First-principles data

low-density a-InGaZnO₄ (ρ = 5.24 g/cm³), O atom (bonded to 1 In and 3 Zn; 3.54 Å from the defect) at an O vacancy holding one H (charge +1; as H on metal; the missing O was bonded to 2 In and 2 Zn; nearest metals In at 2.2 Å, Zn at 2.3 Å, Zn at 3.2 Å, In at 3.3 Å and Ga at 3.5 Å); HSE06 on r2SCAN geometries (remark: such values missed their lab check; a learned potential made the glass; includes a lasting rearrangement of the glass; the sign means little, as η is near 1); ¹⁷O quadrupolar coupling constant C_Q: -2.10 MHz